First-principles data

Q: What does transition-state theory on optB88-vdW//r2SCAN+rVV10 (no better than guessing on published processes) give for the initial uptake of tricarbonyl(trimethylenemethane)ruthenium after the inhibitor ethanol (100 Pa; a full layer wherever it stays) on clean TiN(100) vs. a-SiO₂ with 4.1 OH/nm² (gas-phase precursor at a pressure of 10 Pa) (remark: r2SCAN+rVV10 missed its lab check on sticking probabilities; first steps on ideal surfaces, not a film's selectivity; one patch of a glass that a learned potential made; the limits are for a further step that takes 1 s or no time; the reference surface relaxed to a lower form; the slab has a lower form; this approach missed its lab check on selectivity; uptake on TiN(100) may be too low)?
A: The lower limit of log10 of the uptake rate on TiN(100) over that on SiO2 (250 °C) is -20.4, the lower limit of log10 of the uptake rate on TiN(100) over that on SiO2 (350 °C) is -18.9, the upper limit of log10 of the uptake rate on TiN(100) over that on SiO2 (250 °C) is -18.1 and the upper limit of log10 of the uptake rate on TiN(100) over that on SiO2 (350 °C) is -12.7.